Calculations on AuIn2Sn2 (C2/m, No. 12) with GGA-PBE yield a mean atomic volume of 26 Å3/atom.

Calculations on ScY2AlN4 (P-42m) with GGA-PBE yield a bulk modulus B_0 of 130 GPa.